Computed values

## MgIr2Ga2 in P4/mbm
MACE-MPA-0 (machine-learned potential) results
heat of formation: -0.46 eV per atom

## TiZr3S4Se4 in P3m1
r2SCAN results
remark: doubtful: it includes the strain energy of another functional's geometry
heat of formation: -1.43 eV per atom

## Sc4AsO4 in I4/m
MACE-MPA-0 (machine-learned potential) results
isotropic shear modulus μ (Hill approximation): 70.11 GPa
E_VRH: 178.5 GPa
second-order elastic constant C11: 231.1 GPa
second-order elastic constant C12: 54.43 GPa
second-order elastic constant C13: 84.72 GPa
second-order elastic constant C33: 281.2 GPa

## Ba2IrScO6 in P4/mmm, P4/mmm order with 67% unlike pairs
HSE06 results
maximum site-projected spin moment: 1.149 μB

## Sc3C2 in R-3m
SCAN+rVV10 results
calculated energy gap: 0.00 eV

## PtSnMoSe6 in P3m1
HSE06 results
near-Fermi-level density of states (DOS, window half-width ≈ 0.2 eV): 0.073 states/eV per atom

## Nb2Mo2CN3 in P3m1, uniaxially strained by +2.4% along [0001], zero transverse strain
r2SCAN results
mean NN distance: 2.192 Å
shortest N–neighbor distance in the first coordination shell: 2.153 Å
distance from nitrogen to the furthest atom in its first coordination sphere: 2.366 Å

## Sr2MgHg3 in Cm
LDA results
volume per atom: 25.3 A^3/atom